Calculations on monoclinic TaNbC2 (C2/m) with LAK (remark: doubtful: it includes the strain energy of another functional's geometry) yield an energy of formation of -0.66 eV/atom.
With SevenNet-0 (machine-learned potential), we obtain for rhombohedral ScTaO2S2 (R-3m) an energy of formation of -1.74 eV/atom.